We ran scalar-relativistic PBE0 on an isolated system of one neutral helium atom and one neutral bromine atom (lowest-energy electronic solution found, vs. two non-interacting atoms) (remark: not checked against measurements) and found that its interaction energy (2.2 Å apart) is 0.234 eV, its interaction energy (2.4 Å apart) is 0.106 eV, its interaction energy (2.6 Å apart) is 0.044 eV and its interaction energy (2.8 Å apart) is 0.016 eV.
When F-43m InAs containing 6.6×10²⁰ cm⁻³ of Te_As defects (3.7% of As sites) (ordered doping with neutral centers, lattice parameters constrained to undoped r2SCAN+rVV10 values, excluding spin-orbit coupling) is calculated with r²SCAN (remark: not checked against measurements), the dopant scattering potential for electrons (rms matrix element times cell volume, between states 0.60 Å⁻¹ apart and 1.21 eV from the band edge) is 23 eV Å³.
We ran optB88-vdW//rev-vdW-DF2 on Al(CH3) overlayer on Ru(10-11) (surface cell area 0.93 nm²) (remark: not checked against measurements; at best metastable in rev-vdW-DF2; a forced packing, past saturation) and found that its mean formation energy per adsorbate (11.9 per nm², against Al(s), CH4(g) and H2(g)) is -0.65 eV and its mean formation energy per adsorbate (13.0 per nm², against Al(s), CH4(g) and H2(g)) is -0.40 eV.
When a recoiling N atom in Si3N4 (β-Si3N4 structure, off the threefold axes, bonded to 3 Si, 182-atom cell at 0 K, kicked along [-0.28 -0.4 0.68 1], 27° from pointing at a bonded neighbour, on a line that passes 0.5 Å from the N atom 2.8 Å ahead, one trajectory after a recoil of 27.1 eV) is calculated with RPBE on r²SCAN geometries (remark: not checked against measurements), the potential energy over the perfect crystal's (at the trajectory's highest frame) is 18.72 eV.
When the aqueous equilibrium [SiO(OH)3]⁻ + C6H5NO2 ⇌ [Si(C6H4NO2)(OH)4]⁻ (ligand, in any protonation state: picolinate) is calculated with ωB97M-V/C-PCM//B3LYP-D4 with no outer waters (remark: not checked against measurements, and ωB97M-V/SMD's mean absolute error on binding constants is 8.1 log units), the log10 of the equilibrium constant at 25 °C is 1.7.
We ran DD-RSH-CAM on Hf-site Fe (FeHf) in zircon-type hafnium silicate (remark: this charge state isn't settled) and found that its distance from the Fe atom to its nearest neighbour, O (charge 0) is 1.99 Å, its displacement of the Fe atom from the lattice site (charge 0) is 0.27 Å, its distance from the Fe atom to its nearest neighbour, O (charge -1) is 2.08 Å, its displacement of the Fe atom from the lattice site (charge -1) is 0.01 Å, its distance from the Fe atom to its nearest neighbour, O (charge -2) is 2.15 Å and its displacement of the Fe atom from the lattice site (charge -2) is 0.15 Å.
When the reaction C4H4N* + H2 → pyrrole + H* at a full inhibitor layer of pyrrole (bound by pyrrole → C4H4N* + ½ H2; 4.0 per nm²) on bare copper(111) (1.48 nm² supercell) is calculated with r²SCAN+rVV10 (remark: this method missed its lab check on layers' densities and losses), the activation barrier (from the adsorbed state) is 0.79 eV, the transition-state energy (relative to the separated reactants) is 0.73 eV, the reaction energy (from the separated reactants to the adsorbed products) is -0.71 eV, the reaction energy (from the separated reactants to the separated products) is 0.36 eV, the reaction energy (from the separated reactants to the separated products, with the surface annealed) is 0.12 eV and the desorption energy of the gaseous product is 1.07 eV.
We ran PBEsol + Boltzmann transport with electron-phonon scattering on B19 MoRh (c > a > b) (remark: the same calculation in r2SCAN missed its lab check on Hall coefficients for a constant mean free path; the lattice has imaginary phonons at 295 K in one or more functionals) and found that its ordinary weak-field Hall coefficient at 295 K (negative if electron-like) (field along a) is 2.21 ×10⁻¹⁰ m³/C, its ordinary weak-field Hall coefficient at 295 K (negative if electron-like) (field along b) is 3.29 ×10⁻¹⁰ m³/C, its ordinary weak-field Hall coefficient at 295 K (negative if electron-like) (field along c) is 1.56 ×10⁻¹⁰ m³/C, its ordinary weak-field Hall coefficient at 295 K (negative if electron-like) (averaged over directions) is 2.36 ×10⁻¹⁰ m³/C and its phonon-limited Hall mobility at 295 K (from the means over directions) is 22 cm²/(V s).
When the reaction P (second layer) + Si (top layer) → P (top layer) + Si (second layer) (direct exchange between the top two layers; the two bonded atoms swap places directly, with no adatom or vacancy to help) on clean Si(001)-2×1 (2.36 nm² cell) is calculated with HSE06-D3(BJ)//r²SCAN+rVV10 (remark: not checked against measurements; a bare dimer is flat rather than buckled in some state; a structure isn't fully relaxed; its electronic state is in doubt), the reverse barrier is 2.17 eV.
We ran HSE06 on r²SCAN geometries on a Ga atom (neighbours O at 1.82, 1.83 and 1.86 Å; H at 1.62 Å; nearest metal Ga at 3.06 Å; 1.62 Å from the defect) at an O vacancy holding two H (charge +2; as one H on metal and a hydroxyl; the missing O was bonded to 2 In and 1 Ga; nearest metals Ga at 1.8 Å, In at 2.3 Å, In at 2.4 Å, Ga at 3.2 Å and In at 3.4 Å) in amorphous InGaZnO4 with a low mass density of 5.24 g cm⁻³ (remark: such values missed their lab check; a learned potential made the glass) and found that its quadrupole coupling C_Q of ⁷¹Ga is 10.7 MHz and its field-gradient asymmetry η is 0.85.
When gaseous Ru(allyl)Br (name: (allyl)bromoruthenium) is calculated with r²SCAN-D4//ωB97X-D3(BJ) (remark: the singlet is spin-contaminated, so the true gap is probably about twice this), the electronic energy of the singlet relative to the triplet is 0.36 eV.
When an isolated pair of neutral Hf atoms (lowest electronic state found, relative to the separate atoms) is calculated with scalar-relativistic Hartree-Fock (remark: not checked against measurements), the interaction energy (0.9 Å apart) is 434.9 eV and the interaction energy (1 Å apart) is 260.5 eV.
We ran RPBE on a regular Ge-O bond near the interface of GeO2 on Ge(001) (1.4 Å into the amorphous GeO2 from interface 1, total charge 0, reaction: Ge-O + HF → Ge-F + H-O) (remark: one path at one site in one model; may include a change elsewhere in the stack; the bonds that change differ from those named; the reactants have a lower arrangement; not checked against measurements) and found that its reaction energy (final less initial state) is 0.15 eV.
When one HCl molecule in organosilicate glass (SiCOH) with two methyl groups to three Si (modelled as Si27C18O45H54) (at one cell's bottleneck, centred 1.39 Å from the nearest atom of the undisturbed glass, closest contact H to O 1.99 Å) is calculated with transition-state theory on r²SCAN+rVV10 (remark: not checked against measurements; the glass is a bond-switching model; uncertain by an order of magnitude or more; a real film may be far more permeable), the log10 of the permeability in mol/(m s Pa) (that cell's, dilute gas, 200 °C) is -20.4 and the log10 of the permeability in mol/(m s Pa) (that cell's, dilute gas, 400 °C) is -18.8.
We ran r²SCAN-D4/SMD//B3LYP-D4 on the cleavage of the Si–N bond in the silicon nitride model cluster SiF3-NHSiH3 by aqueous OH⁻ in the presence of N(CH3)4⁺ (microsolvated by 3 additional H2O, c(preassociated etchant) = 1 mol/L, associative path) (remark: this method missed its lab check; the change with temperature is unreliable; ωB97M-V's Si-N barriers are far below those from measured etch rates) and found that its log10 of the Eyring rate per bond in s⁻¹ (80 °C, 1 mol/L of preassociated etchant) is 5.7.
When interstitial Cl at the 90° Shockley partial in Ge (space group Fd-3m) (Burgers vector 1/6⟨112⟩, line along ⟨110⟩, glide plane (111), core structure: glide set, with the double-period reconstruction, one defect per 16.1 Å of line) is calculated with dielectric-dependent r²SCAN hybrid on r²SCAN geometries (remark: the same calculation in r2SCAN missed its lab check in Si; an electronic state is unsure), the binding energy to the dislocation (positive if they attract, Fermi level at mid-gap, charge -1 at the core and +1 in the bulk) is 1.62 eV.
We ran ωB97M-V//ωB97X-D3(BJ) on cleavage of the TeO2Br–Br bond in gas-phase TeO2Br2 (remark: not checked against measurements) and found that its bond dissociation energy at 0 K is 1.62 eV.
We ran rev-vdW-DF2//r²SCAN+rVV10 on the reaction O-[C4H12NSi]* + MoO2Cl2 → O-MoOCl2(O[C4H12NSi])* at a full inhibitor layer of bis(dimethylamino)dimethylsilane (bound by SiMe2(NMe2)2 + H* → SiC4H12N* + C2H7N; 2.3 per nm²), less one molecule per cell, on hydroxylated m-ZrO2(-111) with 4.5 × 10¹⁴ bridging OH/cm² (1.33 nm² supercell) (remark: not checked against measurements; other bonds change too) and found that its reaction energy (from the separated reactants to the adsorbed products) is -0.51 eV.
We ran DD-r²SCAN on a monovacancy (VSi) in diamond cubic silicon (M_tot = 0 μ_B at q = 0, M_tot = 1 μ_B at q = -1) (remark: the spin is unsure) and found that its mass-weighted displacement ΔQ between the charge states (0/-1) is 2.70 amu^½ Å and its largest displacement of an atom between the charge states (0/-1) is 0.20 Å.
We ran r²SCAN with HSE06 band edges on an interstitial Fe atom (Fe_i) in zincblende gallium phosphide (space group F-43m) (remark: a lower state may be missing; less sure for a partly filled d or f shell) and found that its transition level above valence band (+2/+1) is 0.37 eV, its transition level below conduction band (+2/+1) is 1.89 eV, its transition level above valence band (+1/0) is 1.37 eV and its transition level below conduction band (+1/0) is 0.89 eV.
When the gas-phase dissociation NiHCl → NiCl + H is calculated with CCSD(T)//ωB97X-D3(BJ) (remark: not checked against measurements), the bond dissociation energy at 0 K is 2.47 eV.
When the reaction HfCl4 → HfCl3* + Cl* on amorphous TiO2 with 4.1 OH/nm² (1.46 nm² supercell) is calculated with ωB97M-V//r²SCAN+rVV10 (remark: not checked against measurements; one patch of a glass that a learned potential made; other bonds change too), the reaction energy (from the separated reactants to the adsorbed products) is -1.75 eV.
We ran harmonic transition-state theory on optB88-vdW//rev-vdW-DF2 on BH3* + F* → BH2* + HF* over Ir(111) at an F precoverage of 7.8 per nm² (surface cell area 1.03 nm²) (remark: the same calculation in rev-vdW-DF2 missed its lab check on clean surfaces' barriers; may be too fast, as any rise to the separated fragments isn't counted) and found that its log10 of the forward rate constant in s⁻¹ (200 °C, per site at unit coverages) is 7.3, its log10 of the forward rate constant in s⁻¹ (300 °C, per site at unit coverages) is 8.3 and its log10 of the forward rate constant in s⁻¹ (400 °C, per site at unit coverages) is 9.1.
We ran ωB97M-V without VV10//ωB97X-D3(BJ) on gaseous Sb(OMe)2 (name: dimethoxoantimony) (remark: not checked against measurements) and found that its mean static electronic polarizability is 11.2 Å³.